DFT results

Crystal & Case & Functional & Remark & log10 of the reaction probability at 250 °C \\
\hline
bare W(110) & reaction Hf(NO3)4 → HfN4O12* (with its ring open) at a full inhibitor layer of aniline (bound by aniline → C6H6N* + ½ H2; 2.0 per nm²), 1.48 nm² cell, gas at 10 Pa & transition-state theory on r2SCAN+rVV10 & not checked against measurements; from a constrained structure, not a true saddle; with estimated vibrations & 0.0 \\